## intermetallic TiCo2Al (P4/mmm, No. 123)
DFT (PBE) results
net moment: 0.26 μB/atom
measured: TiCo2Al (Fm-3m): saturation moment per atom = 0.177 μB (at 4.2 or 5 K)

## VTe2 (vanadium telluride), freestanding sheet, bilayer, one layer rotated by 180°, Te over deeper-lying Te
DFT (LDA) results
net moment: 0.00 μB/atom

## Mg2Co2N (magnesium cobalt nitride) (P4/mmm, No. 123)
rSCAN results
remark: not the ground state
net moment: 0.57 μB/atom

## Co4Mn2TiSb (cobalt manganese titanium antimonide) (P4/nmm, No. 129), (2+2) SL
DFT (PBEsol) results
net moment: 1.37 μB/atom

## MnCoRu2O6 (manganese cobalt ruthenium oxide) (R3, No. 146), (1+1) SL
WC results
remark: not the ground state
net moment: 0.53 μB/atom

## Zn2Co2O2TeSe (P3m1, No. 156), (1+1) SL
LDA+U results
net moment: 0.70 μB/atom

## full-Heusler MnCo2Sb
DFT (r2SCAN) results
net moment: 1.50 μB/atom

## Fe6NiPt (P4/mmm), 1 + 1 superlattice
WC results
net moment: 2.10 μB/atom